Computed values

formula, symmetry, case, theory, remark, result, experiment
orthorhombic tantalum nickel boride (TaNiB), Cmcm, "(001) slab, d_slab = 9.1 Å", r²SCAN, -, work function Φ 4.4 eV, -
wurtzite HgTe, P63mc, -, r²SCAN, -, lattice constant a 4.644 Å; c-axis length 7.630 Å; density ρ 7.648 g/cm³; mean nearest-neighbour (NN) spacing 2.848 Å; average distance from Hg to its 4 nearest neighbors 2.850 Å, HgTe (F-43m): density 8.17 g/cm³
monoclinic Zn2HgSeTe2, Cm, -, r²SCAN, -, lattice constant a 22.44 Å; b-axis length 4.323 Å; c-axis length 7.531 Å; angle between the a and c axes of the conventional cell 109.2 degrees, -
cubic titanium nickel antimonide (TiNiSb), F-43m, -, HSE, doubtful: it includes the strain energy of another functional's geometry, ΔHf -0.6 eV atom⁻¹, -
triclinic Pd-Cu-In compound Pd7Cu4In, P-1, "neutral vacancy on the Pd sublattice (V_Pd) (site 2 of 4), 24-atom simulation cell", HSE, -, DOS within ~0.4 eV of EF 0.268 states/eV per atom, -
monoclinic Al2In2Se3Te, Pm, -, r2SCAN+D3(BJ), -, density ρ 4.699 g/cm³; mean nearest-neighbour (NN) spacing 2.510 Å; lattice constant a 6.826 Å; b-axis length 3.923 Å; c-axis length 8.847 Å; angle between the a and c axes of the conventional cell 104.9 degrees, -
trigonal lithium antimonide (Li2Sb), P31c, "Cu replacing Li (Cu_Li) (13-fold site), 1 out of 36", GGA-PBEsol, doubtful, substitutional energy 1.3 eV, -
rhombohedral ZnLaPS, R-3m, -, HSE, -, calculated largest gap near EF 1.004 eV; calculated ε(lowest unoccupied) − ε(highest occupied) 1.004 eV, -
WTe2, P-6m2, "sheet, 1 layer", r2SCAN+rVV10, -, cleavage energy Ecl 0.3 J/m², -
monoclinic TaLaO4, P21/c, "C replacing O (C_O) (site 3 of 4), 6.25% C-doped", GGA-PBEsol, -, net spin magnetisation per cell 2 μ_B; max. atomic spin moment ms 0.979 μ_B, -
orthorhombic cadmium zinc telluride (CdZnTe2), Pmc21, -, PET-MAD-S 1.6+D3(BJ) (machine-learned potential), -, volume per atom 31 Å³ per atom, -
cubic Nb-V-W compound NbVW2, F-43m, "neutral vacancy on the vanadium sublattice (v_V), supercell size: 32 atoms, reference: pure elements", r²SCAN, -, ΔEf 3.3 eV, -
Ca3La5Se8, R-3m, "neutral Ca-on-Se antisite (next to 3 Ca and 3 La), 32-atom cell, from the pure elements", PBEsol+D3(BJ), doubtful: it includes the strain energy of another functional's geometry, ΔEf 6.2 eV, -
trigonal rhodium germanide (RhGe4), P3121, "(10-10) slab, d_slab = 3.6 Å", WC, -, DOS within ~0.2 eV of EF 0.456 states/eV per atom, -
cubic Ta-Rh-Cu-Ga compound TaRhCuGa, F-43m, -, optB88-vdW, doubtful: the gap is so narrow that the bands may be crossed or inverted, calculated Eg (direct) 0.929 eV, -
monoclinic Pt-Sn compound PtSn2(100), P21/c, d_slab = 12.1 Å, r2SCAN-L, -, work function Φ 4.2 eV, -
cubic aluminum nitride (AlN), F-43m, "Zr replacing Al (Zr_Al), 1 out of 27", optB88-vdW, doubtful, net spin magnetisation per cell 0.330 μ_B; max. atomic spin moment ms 0.040 μ_B, -
rhombohedral Hg2Cd3SeTe4, R3m, "As replacing Te (As_Te) (next to 1 Cd and 3 Hg), 1 out of 16", r2SCAN+D4, doubtful: it includes the strain energy of another functional's geometry, substitutional energy 1.0 eV, -
TaSiP, -, "(100)-oriented film, ca. 8 Å thick, in the ordered crystal's own setting, outermost Ta sites occupied by V", HSE, -, net magnetization 0.2 μB per atom, -
MgTiNi4, F-43m, "neutral Mg vacancy, 24-atom cell", TASK, -, DOS within ~0.4 eV of EF 0.781 states/eV per atom, -
orthorhombic lanthanum tin selenide (La2SnSe5), Pbam, "(100) slab, d_slab = 4.0 Å", GGA-PBEsol, -, E_vac − E_CBM 5.1 eV, -
CaAl2Se4, I422, "(100) surface, 14.9 Å film", GGA-PBEsol, -, surface energy 0.2 J/m², -
orthorhombic yttrium tungsten nitride (YWN3), Pmc21, "(010) slab, d_slab = 17.7 Å", HSE, -, surface energy 1.0 J/m², -
Mg3Cd2ZnTe6, P-4m2, "neutral Zn-on-Mg antisite (site 2 of 2), 48-atom cell", r2SCAN+rVV10, -, calculated largest gap near EF 1.940 eV; calculated ε(lowest unoccupied) − ε(highest occupied) 1.940 eV, -
ilmenite-type MgGeO3, R-3, "Co replacing Mg (Co_Mg), 1 out of 8", r²SCAN, -, lattice constant a 4.945 Å; c-axis length 13.76 Å; average of the 6 shortest interatomic distances from the doping site 2.117 Å; per-atom volume change ΔV/V0 0.173 %, -
triclinic Ag-Pd-Al compound AgPd5Al, P1, -, r2SCAN-L, doubtful: it includes the strain energy of another functional's geometry, excess enthalpy over a mechanical mixture of R-3 Ag6Al and R-3 Pd6Al -32.63 meV atom⁻¹, -
Sn2TiO4, P42/mbc, "Tl substituting for Sn, 1 in 8", GGA-PBEsol, -, substitutional energy 1.3 eV, -
Ba2Ag, Pnma, "(010) surface, 7.1 Å film", r²SCAN, -, mean nearest-neighbour (NN) spacing 3.225 Å; distance between the top and bottom atomic planes of the slab 5.022 Å; smallest interatomic separation 2.893 Å, -
Rh3CuGa4, P4/mmm, -, BEEF-vdW, -, calculated energy gap 0.0 eV, -
orthorhombic cobalt nitride (Co2N), Pnnm, -, r²SCAN, -, DOS within ~0.4 eV of EF 0.869 states/eV per atom, -
pyrite-type RuO2, -, -, r2SCAN+SOC, -, DOS within ~0.4 eV of EF 0.511 states/eV per atom, -
monoclinic niobium nickel arsenide (Nb2NiAs), P21/m, -, r²SCAN, -, smallest interatomic separation 2.302 Å, -